## Ta3Ir4Al2Sb3(111) slab (Fmm2, orthorhombic)
r²SCAN+rVV10 results
remark: may be polar
surface formation energy: 2.22 J/m2